ωB97X-D3(BJ) run on the transition state of the gas-phase protolysis MoOCl3 + (CH3)3CNH2 → MoO((CH3)3CNH)Cl2 + HCl, doublet path finished: imaginary frequency ν‡ (absolute value) = 300 cm^-1, Hirshfeld fragment charge (first reactant) = -0.08 e, spin density summed over the first reactant's atoms = 0.94
ωB97X-V run on the transition state of the gas-phase silylation MoBr4 + SiHCl3 → Mo(SiCl3)Br3 + HBr, triplet path finished: imaginary frequency ν‡ (absolute value) = 670 cm^-1, Mo···H separation in the additional bonding contact between the reactants = 1.84 Å, Mayer bond order of the additional Mo–H bond between the two reactants = 0.30, Hirshfeld fragment charge (first reactant) = -0.06 e, spin density summed over the first reactant's atoms = 1.98
ωB97X-D3(BJ) run on transition state of the gas-phase ligand exchange Ru(C2H5)Cp(CO)2 + GeH4 → RuHCp(CO)2 + GeH3CH2CH3, reaction path with 2S+1 = 1 finished: imaginary frequency ν‡ (absolute value) = 191 cm^-1, Ru···Ge separation in the additional bonding contact between the reactants = 2.56 Å, Mayer bond order of the additional Ru–Ge bond between the two reactants = 0.49, Hirshfeld fragment charge (first reactant) = 0.01 e
ωB97X-D3(BJ) run on transition state of the gas-phase oxidative addition Rh(hfac)(CO) + HCl → RhH(hfac)Cl(CO), singlet path, step 2 of 2; hfac: hexafluoroacetylacetonate finished: imaginary frequency ν‡ (absolute value) = 462 cm^-1, Hirshfeld fragment charge (first reactant) = 0.05 e
ωB97X-D3(BJ) run on transition state of the gas-phase protolysis Ti(CH3)2Cp2 + HCOOH → Ti(HCOO)(CH3)2Cp + CpH, reaction path with 2S+1 = 1 finished: imaginary frequency ν‡ (absolute value) = 1406 cm^-1, Hirshfeld fragment charge (first reactant) = 0.00 e
B3LYP-D4/C-PCM run on the second transition state in the aqueous cleavage of the Ga-P bond of Ga(OH)2(H2O)-PH2 (a cluster model of GaP) by water, 6 further explicit waters, in pure water, hydrolysis; at this point: Ga-P breaks finished: imaginary frequency (absolute value) = 45 cm^-1
ωB97X-D3(BJ) run on transition state of the gas-phase oxidative addition Ir(EtCp)(CO) + H2O → IrH(EtCp)(OH)(CO), on the triplet surface finished: imaginary frequency ν‡ (absolute value) = 180 cm^-1, Hirshfeld fragment charge (first reactant) = 0.16 e, spin density summed over the first reactant's atoms = 1.17
ωB97X-D3(BJ) run on transition state of the gas-phase addition Mo((CH3)3CN)2Cl2 + SiH2Cl2 → Mo(SiH2ClNC(CH3)3)((CH3)3CN)Cl3, reaction path with 2S+1 = 1 finished: imaginary frequency ν‡ (absolute value) = 51 cm^-1, Hirshfeld fragment charge (first reactant) = 0.43 e
ωB97X-D3(BJ) run on transition state for gas-phase ligand exchange between InHF₂ and SiH₄ to give InH₂F and SiH₃F, reaction path with 2S+1 = 1 finished: imaginary frequency ν‡ (absolute value) = 255 cm^-1, In···Si separation in the additional bonding contact between the reactants = 2.98 Å, Mayer bond order of the additional In–Si bond between the two reactants = 0.19, Hirshfeld fragment charge (first reactant) = 0.01 e
ωB97X-D3(BJ) run on the transition state of the gas-phase abstraction Al(CH3CH(CH3)O)(CH3)2 + H → Al(CH3C(CH3)O)(CH3)2 + H2, doublet path finished: imaginary frequency ν‡ (absolute value) = 535 cm^-1, Al···H separation in the additional bonding contact between the reactants = 2.16 Å, Mayer bond order of the additional Al–H bond between the two reactants = 0.25, Hirshfeld fragment charge (first reactant) = -0.05 e, spin density summed over the first reactant's atoms = 0.47
ωB97X-D3(BJ) run on transition state of the gas-phase silylation Rh(Me-amd)(CO)2 + Si2H6 → Rh(SiH3)(CO)2 + SiH3N(C(CH3)(NCH3))(CH3), singlet path, step 2 of 2; Me-amd: N,N'-dimethylacetamidinate finished: imaginary frequency ν‡ (absolute value) = 207 cm^-1, Rh···Si separation in the additional bonding contact between the reactants = 2.57 Å, Mayer bond order of the additional Rh–Si bond between the two reactants = 0.41, Hirshfeld fragment charge (first reactant) = 0.17 e
ωB97X-D3(BJ) run on transition state of the gas-phase reaction HfCpCl3 + cyclo[OSiH2OSiH2OSiH2OSiH2] → Hf(OSiH2OSiH2OSiH2OSiH2(cyclo[CHCHCHCHCH]))Cl3, singlet path; second reactant: a molecular model of a siloxane ring of four Si; surface modeled: silica (remark: another of the model's groups binds in the highest saddle, which may lie too low) finished: imaginary frequency ν‡ (absolute value) = 143 cm^-1, Mayer bond order of the additional Hf–O bond between the two reactants = 0.22, C···Si separation in the additional bonding contact between the reactants = 2.74 Å, Mayer bond order of the additional C–Si bond between the two reactants = 0.20, Hirshfeld fragment charge (first reactant) = -0.09 e
ωB97X-D3(BJ) run on transition state of the gas-phase oxygen transfer Ir(hfac)(CO) + N2O → IrO(hfac)(CO) + N2, triplet path; hfac: hexafluoroacetylacetonate finished: imaginary frequency ν‡ (absolute value) = 269 cm^-1, Ir···N separation in the additional bonding contact between the reactants = 2.37 Å, Mayer bond order of the additional Ir–N bond between the two reactants = 0.36, Hirshfeld fragment charge (first reactant) = 0.25 e, spin density summed over the first reactant's atoms = 0.99
ωB97X-D3(BJ) run on transition state for the oxidative addition reaction IrH(CO)₃ + Si₂H₆ → IrH(SiH₃)₂(CO)₃ in the gas phase, reaction path with 2S+1 = 1 finished: imaginary frequency ν‡ (absolute value) = 177 cm^-1, Hirshfeld fragment charge (first reactant) = 0.07 e
ωB97X-D3(BJ) run on the transition state of the gas-phase protolysis Ga(C2H5)2I + HI → Ga(C2H5)I2 + C2H6, singlet path finished: imaginary frequency ν‡ (absolute value) = 910 cm^-1, Ga···H separation in the additional bonding contact between the reactants = 1.89 Å, Mayer bond order of the additional Ga–H bond between the two reactants = 0.13, Hirshfeld fragment charge (first reactant) = 0.00 e
ωB97X-D3(BJ) run on transition state of the gas-phase ligand exchange Cu(dmap)2 + SiH2Cl2 → CuH(dmap) + SiHCl2OCH(CH2N(CH3)2)(CH3), doublet path, step 1 of 2; dmap: 1-dimethylamino-2-propoxide finished: imaginary frequency ν‡ (absolute value) = 87 cm^-1, Cu···Si separation in the additional bonding contact between the reactants = 2.62 Å, Mayer bond order of the additional Cu–Si bond between the two reactants = 0.18, Cu···Cl separation in the additional bonding contact between the reactants = 2.34 Å, Mayer bond order of the additional Cu–Cl bond between the two reactants = 0.55, Hirshfeld fragment charge (first reactant) = 0.51 e
ωB97X-D3(BJ) run on transition state of the gas-phase oxidative addition Rh(hfac)(CO)2 + SiH2Cl2 → Rh(SiH2Cl)(hfac)Cl(CO)2, singlet path; hfac: hexafluoroacetylacetonate finished: imaginary frequency ν‡ (absolute value) = 114 cm^-1, Hirshfeld fragment charge (first reactant) = 0.10 e
ωB97X-D3(BJ) run on the transition state of the gas-phase protolysis TaI5 + CH3SH → Ta(CH3S)I4 + HI, singlet path finished: imaginary frequency ν‡ (absolute value) = 514 cm^-1, Hirshfeld fragment charge (first reactant) = 0.02 e
ωB97X-V run on transition state of the gas-phase abstraction reaction between RuCl₂(CO)₃ and CH₃ to give RuCl(CO)₃ and CH₃Cl, doublet PES finished: imaginary frequency ν‡ (absolute value) = 683 cm^-1, Ru···C separation in the additional bonding contact between the reactants = 2.51 Å, Mayer bond order of the additional Ru–C bond between the two reactants = 0.37, Hirshfeld fragment charge (first reactant) = -0.13 e, spin density summed over the first reactant's atoms = 0.79
ωB97X-D3(BJ) run on the transition state of the gas-phase protolysis WBr4I + HI → WBr3I2 + HBr, doublet path finished: imaginary frequency ν‡ (absolute value) = 562 cm^-1, Hirshfeld fragment charge (first reactant) = -0.04 e, spin density summed over the first reactant's atoms = 0.97
ωB97X-V run on activated complex of the insertion RuOF₄(g) + SiF₂(g) → RuO(SiF₃)F₃(g), reaction path with 2S+1 = 1 finished: imaginary frequency ν‡ (absolute value) = 108 cm^-1, Hirshfeld fragment charge (first reactant) = -0.07 e
ωB97X-D3(BJ) run on the transition state of the gas-phase oxidative addition Ir(Me-amd)(CO)2 + H2O → IrH(Me-amd)(OH)(CO)2, singlet path; Me-amd: N,N'-dimethylacetamidinate finished: imaginary frequency ν‡ (absolute value) = 1364 cm^-1, Hirshfeld fragment charge (first reactant) = 0.09 e
ωB97X-D3(BJ) run on TS(MoOCl₄ + HF → Mo(OH)Cl₄F, gas-phase addition), reaction path with 2S+1 = 1 finished: imaginary frequency ν‡ (absolute value) = 980 cm^-1, Hirshfeld fragment charge (first reactant) = 0.08 e
ωB97X-D3(BJ) run on transition state of the gas-phase addition Mo((CH3)3CN)2Cl2 + NH3 → Mo((CH3)3CNH)((CH3)3CN)(NH2)Cl2, reaction path with 2S+1 = 1 finished: imaginary frequency ν‡ (absolute value) = 1511 cm^-1, Mo···H separation in the additional bonding contact between the reactants = 2.09 Å, Mayer bond order of the additional Mo–H bond between the two reactants = 0.15, Hirshfeld fragment charge (first reactant) = 0.10 e
ωB97X-D3(BJ) run on transition state of the gas-phase protolysis Cu(dmap)2 + CH3CH(CH3)OH → Cu(CH3CH(CH3)O)(dmap) + Hdmap, doublet path; Hdmap: 1-dimethylamino-2-propanol, dmap: 1-dimethylamino-2-propoxide finished: imaginary frequency ν‡ (absolute value) = 272 cm^-1, Hirshfeld fragment charge (first reactant) = 0.25 e, spin density summed over the first reactant's atoms = 1.00
B3LYP-D4/C-PCM run on the transition state in the aqueous cleavage of the W-O bond of WO2(OH)-OWO2OH (a cluster model of WO3) by water, 3 further explicit waters, in pure water, hydrolysis; at this point: W-O breaks finished: imaginary frequency (absolute value) = 46 cm^-1
ωB97X-D3(BJ) run on SiBr₄ + (CH₃)₂NNH₂ → SiBr₃NHN(CH₃)₂ + HBr TS (protolysis, gas phase), reaction path with 2S+1 = 1 finished: imaginary frequency ν‡ (absolute value) = 123 cm^-1, Hirshfeld fragment charge (first reactant) = -0.34 e
ωB97X-D3(BJ) run on transition state of the gas-phase oxidative addition WCp2 + Cl2 → WCp2Cl2, reaction path with 2S+1 = 1 (remark: spin-contaminated) finished: imaginary frequency ν‡ (absolute value) = 30 cm^-1, Hirshfeld fragment charge (first reactant) = -0.05 e
ωB97X-D3(BJ) run on the transition state of the gas-phase abstraction Sc(MeCp)3 + CH3 → Sc(cyclo[C(CH2)CHCHCHCH])(MeCp)2 + CH4, doublet path finished: imaginary frequency ν‡ (absolute value) = 1716 cm^-1, Hirshfeld fragment charge (first reactant) = 0.00 e, spin density summed over the first reactant's atoms = 0.47
ωB97X-D3(BJ) run on the transition state of the gas-phase protolysis Sn(CH3)4 + CH3C(O)OH → Sn(CH3C(O)O)(CH3)3 + CH4, singlet path finished: imaginary frequency ν‡ (absolute value) = 1200 cm^-1, Hirshfeld fragment charge (first reactant) = 0.19 e
ωB97X-D3(BJ) run on the transition state of the gas-phase ligand exchange ScBr3 + SiH2Cl2 → ScHBr2 + SiHBrCl2, singlet path, step 1 of 2 finished: imaginary frequency ν‡ (absolute value) = 113 cm^-1, Sc···Si separation in the additional bonding contact between the reactants = 2.85 Å, Mayer bond order of the additional Sc–Si bond between the two reactants = 0.20, Sc···Cl separation in the additional bonding contact between the reactants = 2.57 Å, Mayer bond order of the additional Sc–Cl bond between the two reactants = 0.46, Hirshfeld fragment charge (first reactant) = -0.07 e
ωB97X-D3(BJ) run on transition state of the gas-phase ligand exchange Pt(CH3)2(cod) + SiH(CH3)3 → PtH(CH3)(cod) + Si(CH3)4, singlet path, step 2 of 2; cod: 1,5-cyclooctadiene finished: imaginary frequency ν‡ (absolute value) = 128 cm^-1, Pt···Si separation in the additional bonding contact between the reactants = 2.52 Å, Mayer bond order of the additional Pt–Si bond between the two reactants = 0.38, Hirshfeld fragment charge (first reactant) = 0.08 e